La2Mn2Rh3B4 (Fmmm)
functional: GGA-PBEsol
enthalpy of formation: -0.6 eV atom⁻¹

RbAuS2 (Cmcm)
functional: HSE06
enthalpy of formation: -0.6 eV atom⁻¹